{"compound": "Pb4Hf3TiO12", "space_group": "Pm", "system": "gap: own, wavelength: 589, thickness: 500", "method": "r²SCAN", "calculated absorption onset relative to the band gap [eV]": 0.13, "calculated Kane energy at the minimum direct band gap [eV]": 3.42, "index of refraction n for 589 nm light": 2.39, "Δn at 589 nm": 0.044}
{"compound": "Cu2GeHgS3Se", "space_group": "Cm, No. 8", "system": "gap: own, wavelength: 589, thickness: 500", "method": "r²SCAN", "calculated absorption onset relative to the band gap [eV]": 0.02, "calculated Kane energy at the minimum direct band gap [eV]": 2.40, "index of refraction n for 589 nm light": 3.30, "Δn at 589 nm": 0.149}
{"compound": "Cu3S3TaTe", "space_group": "R3m, No. 160", "method": "an independent-particle absorption spectrum (r²SCAN+rVV10, shifted to HSE06's gap)", "calculated absorption onset relative to the band gap [eV]": 0.62, "Δn at 589 nm": 0.130, "index of refraction n for 589 nm light": 2.88}
{"compound": "monoclinic wolframite scandium orthoniobate", "method": "an independent-particle absorption spectrum (r²SCAN, shifted to HSE06's gap)", "calculated absorption onset relative to the band gap [eV]": 0.10, "Δn at 589 nm": 0.117, "index of refraction n for 589 nm light": 2.21}
{"compound": "CuNpS2", "space_group": "P21/c, No. 14", "method": "an independent-particle absorption spectrum (r²SCAN, shifted to HSE06's gap)", "calculated absorption onset relative to the band gap [eV]": 0.30, "Δn at 589 nm": 0.244, "index of refraction n for 589 nm light": 3.56}
{"compound": "AcGaO3", "space_group": "Pm-3m, No. 221", "system": "gap: HSE06, wavelength: 365, thickness: 500", "method": "an independent-particle absorption spectrum (r²SCAN, shifted to HSE06's gap)", "calculated absorption onset relative to the band gap [eV]": 0.12, "index of refraction n for 365 nm light": 2.12, "Δn at 365 nm": 0.000}
{"compound": "CoCu2O2Se2Sr2", "space_group": "I4/mmm, No. 139", "system": "gap: HSE06, wavelength: 193, thickness: 500", "method": "an independent-particle absorption spectrum (r²SCAN+rVV10, shifted to HSE06's gap)", "calculated absorption onset relative to the band gap [eV]": 0.09, "index of refraction n for 193 nm light": 2.43, "Δn at 193 nm": 0.782}
{"compound": "AgF7Ir", "space_group": "Pnma, No. 62", "system": "gap: own, wavelength: 589, thickness: 500", "method": "r²SCAN", "calculated absorption onset relative to the band gap [eV]": 0.03, "index of refraction n for 589 nm light": 2.07, "Δn at 589 nm": 0.522}
{"compound": "Ge2O6Zr", "space_group": "P-31m, No. 162", "method": "an independent-particle absorption spectrum (r²SCAN, shifted to HSE06's gap)", "calculated absorption onset relative to the band gap [eV]": 0.17, "Δn at 589 nm": 0.003, "index of refraction n for 589 nm light": 2.01}
{"compound": "Cd3Al2Ge3O12", "space_group": "Ia-3d", "system": "gap: HSE06, wavelength: 589, thickness: 500", "method": "an independent-particle absorption spectrum (r²SCAN, shifted to HSE06's gap)", "calculated absorption onset relative to the band gap [eV]": 0.66, "index of refraction n for 589 nm light": 1.89, "Δn at 589 nm": 0.000, "experimental value": "refractive index = 1.908 (at 589 nm)"}
{"compound": "ordered Sb2Te1.5Se1.5", "space_group": "Pmc21, No. 26", "method": "an independent-particle absorption spectrum (r²SCAN, shifted to HSE06's gap)", "calculated absorption onset relative to the band gap [eV]": 0.32, "Δn at 589 nm": 1.493, "index of refraction n for 589 nm light": 5.78}
{"compound": "EuNd2S4", "space_group": "I-42d, No. 122", "method": "an independent-particle absorption spectrum (r²SCAN, shifted to HSE06's gap)", "remark": "4f levels left out", "calculated absorption onset relative to the band gap [eV]": 0.08, "Δn at 589 nm": 0.222, "index of refraction n for 589 nm light": 3.28}
{"compound": "magnesium germanium diphosphide", "space_group": "I-42d, No. 122", "method": "an independent-particle absorption spectrum (r²SCAN, shifted to HSE06's gap)", "calculated absorption onset relative to the band gap [eV]": 0.65}